Computed values

According to rev-vdW-DF2, CH3Br adsorbed on the (010) surface of ScSi with mixed Sc/Si termination (lattice parameters c < a < b) has a nearest-neighbour Br_ads–Sc_surf distance of 2.94 angstrom, an adsorbate C–H bond length of 1.09 angstrom and an adsorbate C–Br bond length of 2.05 angstrom.